amorphous Ga-Zn mixed oxide with a molar Ga-to-Zn ratio of 5:1, O atom (bonded to 3 Ga; 3.68 Å from the defect) at an O vacancy with one H 2.9 Å away (charge -1; as H on metal; the missing O was bonded to 3 Ga; the metals nearest to the vacant site are Ga at 1.6 Å, Ga at 1.6 Å, Ga at 2.1 Å, Ga at 3.4 Å and Ga at 3.4 Å) by LAK on r2SCAN geometries (remark: such values missed their lab check; a learned potential made the glass; metals trap two of the electrons) → ¹⁷O QCC (C_Q) 5.43 MHz
a-In–Ga–Zn–O with cation ratio In:Ga:Zn = 1:1:4, O atom (bonded to 3 Zn; 3.73 Å from the defect) at an O vacancy with one H 2.9 Å away (charge -1; as H on metal; the missing O was bonded to 4 Zn; the metals nearest to the vacant site are Zn at 1.1 Å, Zn at 1.6 Å, Zn at 2.2 Å, Zn at 3.2 Å and Zn at 3.3 Å) by HSE06 on r2SCAN geometries (remark: such values missed their lab check; a learned potential made the glass; metals trap two of the electrons, and in HSE06 such forms are almost never as stable as charge +1; includes a lasting rearrangement of the glass) → ¹⁷O QCC (C_Q) 4.30 MHz
amorphous Ga-Zn mixed oxide with a molar Ga-to-Zn ratio of 1:2, O atom (bonded to 1 Ga and 3 Zn; 3.87 Å from the defect) at an O vacancy (charge +2; the missing O was bonded to 1 Ga and 2 Zn; nearest metals Zn at 2.3 Å, Zn at 2.6 Å, Ga at 2.9 Å, Zn at 3.1 Å and Zn at 3.1 Å) by LAK on r2SCAN geometries (remark: such values missed their lab check; a learned potential made the glass; the sign means little, as η is near 1) → ¹⁷O QCC (C_Q) 3.15 MHz
amorphous In-Ga mixed oxide with a molar In-to-Ga ratio of 1:1, O atom (bonded to 1 In and 3 Ga; to 3 Ga without the defect; 3.38 Å from the defect) at an O vacancy (charge 0; the missing O was bonded to 1 In and 2 Ga; nearest metals Ga at 1.5 Å, Ga at 1.7 Å, In at 2.3 Å, In at 3.5 Å and In at 3.6 Å) by LAK on r2SCAN geometries (remark: such values missed their lab check; a learned potential made the glass; the sign means little, as η is near 1) → ¹⁷O QCC (C_Q) 3.54 MHz